Within r²SCAN, ThCu2P2 in P-3m1 is found to have a field gradient Vzz (Th) of 2.69 ×10²¹ V/m², a field gradient's asymmetry (Th) of 0.00, a quadrupole coupling size (Th) of 202 MHz, a highest NQR line (Th) of 60.6 MHz, a field gradient Vzz (Cu) of 1.55 ×10²¹ V/m² and a field gradient's asymmetry (Cu) of 0.00.

tetragonal Cs2BaNp2S7 in I4/mmm, No. 139 was studied in r²SCAN+rVV10, where its band centre from the valence band top (filled shells, Np 5f) equals -1.26 eV, its electrons per atom (filled shells, S 3p) equals 4.6 and its band centre from the valence band top (filled shells, S 3p) equals -1.99 eV.

Within r²SCAN, MgZr2Pd3 in P4/mmm is found to have a states at the Fermi level of 0.69 per eV per atom.

HgIn in R-3m was studied in r²SCAN, where its formation energy equals 0.0 eV per atom.